Within r2SCAN + T-matrix and Boltzmann transport, aluminum replacing carbon (Al_C) in beta-silicon carbide (Q = +3 e, N_unpaired = 2, Al shifted off the lattice site (quasi-interstitial with adjacent vacancy), free-carrier scattering omitted, N_defect = 1 x 10^20 cm^-3) (remark: this method missed its lab check on dopants that give free carriers; the defect's scattering is probably a little low; leaves out scattering by the defect's spin or reorientation; may not be converged in the phonon mesh) is found to have a lattice thermal conductivity at 300 K with defect scattering from force-constant changes only of 184 W/(m K).